individual iridium atom adsorbed on the (0001) surface of cobalt under an equibiaxial compressive strain of 3% | transition-state theory on r²SCAN+rVV10 with RPBE's prefactor (remark: not checked against measurements; only a scale, as the barrier is under 3 kT) | rate constant k_hop(25 °C) per path, easiest direction: 9.9e+11 s⁻¹ | rate constant k_hop(100 °C) per path, easiest direction: 1.1e+12 s⁻¹ | rate constant k_hop(250 °C) per path, easiest direction: 1.3e+12 s⁻¹ | rate constant k_hop(400 °C) per path, easiest direction: 1.4e+12 s⁻¹
second intermediate of Si-Ge bond breaking in the aqueous etching of SiGe by HF (modeled with the SiH2(GeH3)-GeH3 cluster), 6 further explicit waters, etchant at 1 mol/L, associative path; at this point: with the bond broken and a new group on the center | ωB97M-V/SMD//B3LYP-D4 | Wiberg bond order (WBO) of the silicon–germanium bond to the leaving group: 0.08 | IAO net charge q(Si) of the central atom: 0.86 e | net atomic charge of the leaving Ge from IAO population analysis: -0.28 e | Wiberg index of the Si–F bond just formed: 0.52
(11-20)-oriented α-AlF3, ligand transfer F* + AlCl(CH3)2 → Cl* + AlF(CH3)2, which hands Cl to a top Al atom (originally bonded to 5 F), surface unit cell of 1.39 nm² | r²SCAN+rVV10 (remark: this method missed its lab check on barriers; a higher saddle may lie on the way; a lower path may exist; a more strongly bound state lies off this path) | overall energy barrier, desorption included (largest energy rise from any state to any later state): 2.12 eV
SiHCl3* → SiHCl2* + Cl* on Ni/Si-terminated NiSi(111) with 1.9 Me-amd per nm², 1.54 nm² cell, Me-amd: N,N'-dimethylacetamidinate | rev-vdW-DF2 (remark: this method missed its lab check on clean surfaces' barriers; the layer rearranges into a higher form than its reference, and a lower one may exist; the search may have missed a lower arrangement of the layer; the path may rise further; only an estimate, as no saddle converged) | activation energy from the adsorbed reactant: 0.74 eV | reverse reaction barrier with respect to separately adsorbed products: 1.91 eV | energy of the activated complex relative to the reactant in the gas phase: 0.13 eV
HfZrO4 (space group Pc), Sc on Hf's site, polar orthorhombic phase, Hf and Zr in alternate (001) planes, charge +1, spin 1, about C1 symmetry, nucleus: Zr with 7 O at 2.10 to 2.24 Å, 2.16 Å from the atom with the most spin | PBEsol on HSE06 geometries (remark: a lower, rearranged state exists) | ⁹¹Zr quadrupole coupling constant CQ: 12.8 MHz | Voronoi spin population of the atom: -0.013 electrons
bare α-MoO3(010), ligand transfer O* + POCl3 → O-POCl2* + Cl*, which hands Cl to a top Mo atom (originally bonded to 6 O), 1.29 nm² cell | transition-state theory on RPBE//r²SCAN+rVV10 (remark: not checked against measurements; the slab may be too thin) | base-10 logarithm of the forward rate per unoccupied site in s⁻¹, from the gas at 1 Torr, 150 °C: -36.3 | base-10 logarithm of the forward rate per unoccupied site in s⁻¹, from the gas at 1 Torr, 250 °C: -29.3 | base-10 logarithm of the forward rate per unoccupied site in s⁻¹, from the gas at 1 Torr, 350 °C: -24.5
Ti_2 cluster on the bare buckled-dimer Ge(100) surface in its p(2×2) cell, minimum-energy geometry found, adsorbate–surface reaction allowed | rev-vdW-DF2 (remark: the same calculation in r2SCAN+rVV10 missed its lab check; an atom lies within the surface; includes the cost of raising sunken adatoms to the surface; it reacts with the surface, and a lower structure may well be missing) | binding energy per atom relative to isolated adatoms (positive = bound): -0.32 eV
GeSe2 glass, reaction Se-Se + HBr → Se-Br + H-Se of one molecule with one Se-Se bond, at one 2.34 Å bond picked for a low transition state and for a low product, with the attacked Se bonded to 1 Se and 1 Ge, and the leaving Se to 1 Se and 1 Ge at an angle of 101° to the bond | PBE0-D3(BJ) on r²SCAN+rVV10 geometries (remark: a learned potential made the glass; the highest of 2 saddles) | theoretical zone-center band gap of the transition-state supercell: 2.59 eV
amorphous InGaZnO4 capped with amorphous Al2O3, O atom (bonded to 1 S at 1.61 Å and 2 Ga at 1.96 to 2.05 Å; bonded to the added S; 2.5 Å into the amorphous InGaZnO4 from the interface) at an O vacancy with added S (charge +6; 2.3 Å into the amorphous InGaZnO4 from the interface) in a stack | PBEsol ΔSCF on HSE06 geometries (remark: atoms' shifts narrowly missed their lab check; one small model of the interface; includes a wider rearrangement of the stack; an unsure alignment; atoms move off their sites; the passivant doesn't stay bonded at the defect) | O 1s chemical shift from the average binding energy in the bulk-like region of the amorphous InGaZnO4 in the absence of the defect: 3.22 eV | oxygen 1s chemical shift excluding final-state screening, referred to the average photoemission line inside the amorphous InGaZnO4 film without the defect: 2.79 eV | final-state contribution to the O 1s core-level shift relative to the mean line inside defect-free amorphous InGaZnO4: 0.43 eV
the gas-phase ligand exchange Ti(CH3)3Br + Al(CH3)3 → Ti(CH3)4 + Al(CH3)2Br | collision-limit rate theory on r²SCAN-D4//ωB97X-D3(BJ) (remark: not checked against measurements; no saddle was found, and the real rate may be far lower) | decadic logarithm of an upper limit on the reaction rate constant in cm³ per molecule per second at 100 °C in the high-pressure limit: -14.2 | decadic logarithm of an upper limit on the reaction rate constant in cm³ per molecule per second at 200 °C in the high-pressure limit: -13.1 | decadic logarithm of an upper limit on the reaction rate constant in cm³ per molecule per second at 300 °C in the high-pressure limit: -12.4 | decadic logarithm of an upper limit on the reaction rate constant in cm³ per molecule per second at 400 °C in the high-pressure limit: -11.9
cubic AlRu (space group Pm-3m), H_i-O_i defect pair, CsCl-type, supercell with 108 lattice sites | RPBE on rescaled r²SCAN geometries (remark: not checked against measurements) | Eb of the most stable configuration found (Eb > 0 for attraction): 0.027 eV
amorphous indium-zinc oxide (1:2 In:Zn), O atom (bonded to 5 Zn; 3.06 Å from the defect) at interstitial H (charge -1; as H on metal; nearest metals Zn at 1.7 Å, Zn at 1.7 Å, Zn at 2.6 Å, Zn at 2.7 Å and Zn at 2.9 Å) | HSE06 on r²SCAN geometries (remark: such values missed their lab check; a learned potential made the glass; usually not the lowest form at this charge; includes a lasting rearrangement of the glass) | ¹⁷O C_Q: 2.03 MHz
CHOH adsorbed on Mo(110) precovered with 2.3 acac per nm², 1.75 nm² cell, acac: acetylacetonate | RPBE//rev-vdW-DF2 (remark: the same calculation in rev-vdW-DF2 missed its lab check on clean surfaces; an adsorbed state may be short-lived; the layer has a lower arrangement that the search missed; the clean surface's cell may differ in width) | ΔΔE_ads vs. clean surface (positive = weaker binding): 0.28 eV
amorphous Ta2O5 with 4.7 OH per nm², reaction O-H* + O-AlEt2* → (O)2AlEt* + C2H6 (later ligand exchange; following O-H* + AlEt3 → O-AlEt2* + C2H6; the grafted Al is bonded to one O and one OH of the surface), 1.27 nm² cell | r²SCAN+rVV10 (remark: one patch of a glass that a learned potential made) | transition-state interatomic distance of the H–C bond made in the reaction: 1.52 Å | TS bond length of the O–H bond that is cleaved: 1.19 Å | TS bond length of the Al–C bond that is cleaved: 2.13 Å | lower limit of the transition-state imaginary frequency: 1223 cm-1
Rh adatom on single-layer 1T-HfS2 | transition-state theory on PBEsol with r²SCAN+rVV10's prefactor (remark: the same calculation in r2SCAN+rVV10 missed its lab check on barriers) | rate constant k_hop(25 °C) per path, easiest direction: 0.00038 s⁻¹ | rate constant k_hop(100 °C) per path, easiest direction: 0.62 s⁻¹ | rate constant k_hop(250 °C) per path, easiest direction: 2800 s⁻¹ | rate constant k_hop(400 °C) per path, easiest direction: 300000 s⁻¹
w-AlN, Sb(N) center, total spin moment of 0 μB in the +4 charge state and 1 μB in the +3 charge state, with a metastable structure in the +3 charge state | HISS (remark: one charge is never the lowest (negative U); the spin is unsure; a lower electronic state was found; an unsure charge correction; such values missed their lab check) | emission FWHM at 0 K for electron capture in charge state +4: 0.53 eV